RuFe2Al3 in P4/mmm, (110) surface, 8.2 Å film; DFT-r2SCAN; N(E) within ~0.2 eV of E$_F$: 0.659 states/eV per atom; spin polarization near the Fermi level: -36.26 %; max. atomic spin moment m$_s$: 2.539 Bohr magnetons
cubic tantalum carbide; DFT-HSE06; N(E) within ~0.4 eV of E$_F$: 0.257 states/eV per atom
Heusler AlHfNi$_2$, (110) surface, t$_{film}$ = 4.3 Å; WC; N(E) within ~0.2 eV of E$_F$: 0.942 states/eV per atom
At$_2$Br in C2, #5; rVV10; lowest ω$_{opt}$(Γ) (< 0 if imaginary): 16.66 cm⁻¹
Mo$_2$Ti in P-3m1, #164, (11-20) surface, t$_{film}$ = 8.8 Å; r²SCAN+rVV10+SOC; vacuum work function: 4.53 eV
Mn$_3$NSn in Pm-3m, #221, C$_{\mathrm{N}}$ center, 1 out of 7; DFT-PBEsol; N(E) within ~0.4 eV of E$_F$: 0.896 states/eV per atom; spin polarization near the Fermi level: -22.37 %; net spin magnetization integrated over the cell: 17.7 Bohr magnetons; max. atomic spin moment m$_s$: 0.835 Bohr magnetons
MoTa$_4$W$_3$ in Pmmm, #47, neutral V$_{\mathrm{W}}$ center (site 2 of 2), supercell of 32 atoms; DFT-PBEsol (remark: doubtful: the average over energy may be far from the value at the Fermi level itself, and can even change the other way); N(E) within ~0.4 eV of E$_F$: 0.821 states/eV per atom
Sb$_3$Se$_2$Te$_2$ in C2/m, #12; DFT (LDA); E$_{form}$: -0.11 eV atom⁻¹
CsI$_2$KO$_6$ in Pm, #6; SOGGA; bulk elastic modulus: 26 GPa
Al$_4$CuNi in P-3m1, #164, (10-10) surface, t$_{film}$ = 9.8 Å; HSE03; N(E) within ~0.2 eV of E$_F$: 0.289 states/eV per atom
Hf$_3$Te$_8$V in R-3m, #166, nanosheet, layer count 2; PBEsol+DMFT; calculated band-gap energy: 0.00 eV
monoclinic AlICl$_{6}$ in P2$_{1}$; r²SCAN+D3(BJ); a: 6.084 Å; b lattice parameter: 10.92 Å; c-axis length: 7.022 Å
GeIn$_4$Se$_8$Sn in R3m, #160, neutral Ge$_{\mathrm{Se}}$ center (next to 3 In and 1 Sn), supercell size: 28 atoms, reference: pure elements; DFT (LDA) (remark: doubtful: it includes the strain energy of another functional's geometry); formation energy: 1.15 eV
AgCu$_4$Zn$_5$ in P4/mmm, #123; DFT-r2SCAN; a: 2.864 Å; c-axis length: 15.91 Å; crystal density: 8.765 g/cm³; mean distance to the closest neighbouring atom: 2.554 Å; minimum atomic pair distance r$_{min}$: 2.529 Å
Co$_2$InU$_2$ in P4/mbm, #127; TM; N(E) within ~0.4 eV of E$_F$: 2.069 states/eV per atom
Mn$_2$NiO$_8$, nanosheet; PBEsol+U; max. atomic spin moment m$_s$: 1.567 Bohr magnetons
strontium orthosilicate (Sr$_2$SiO$_4$) in Fddd, #70; DFT-PBEsol; E$_{form}$: -3.07 eV atom⁻¹; vs experiment: Sr2SiO4 (phase not stated): formation enthalpy = -2304.5 kJ/mol (298 K)
AuGa$_2$SnSr in Imm2, #44; DFT-PBEsol (remark: without LO-TO splitting); highest optical phonon frequency at Γ: 211 cm⁻¹
RuCuGa2 in P4/mmm; DFT-r2SCAN; E$_{form}$: -0.23 eV atom⁻¹
Al$_6$GaN$_8$Sc in Pm, #6, neutral Ga$_{\mathrm{Al}}$ center (site 2 of 6), supercell size: 32 atoms, reference: pure elements; DFT-r2SCAN; formation energy: 1.93 eV
F$_8$MgY$_2$ in C2/m, #12; rVV10; calculated band-gap energy: 7.02 eV
PtSi$_2$Zr$_2$ in P4/mbm, #127; v2-sregTM; N(E) within ~0.2 eV of E$_F$: 0.468 states/eV per atom
MoNb$_2$Zn in P4/mmm, #123, (110) surface, t$_{film}$ = 6.9 Å; DFT-r2SCAN; mean distance to the closest neighbouring atom: 2.707 Å; film thickness t from the outermost nuclear positions: 4.845 Å; minimum atomic pair distance r$_{min}$: 2.646 Å
Ca$_3$LaSr$_2$Te$_6$ in C2/m, #12, Ba$_{\mathrm{Sr}}$ center, 1 out of 6; DFT-PBEsol; N(E) within ~0.4 eV of E$_F$: 0.281 states/eV per atom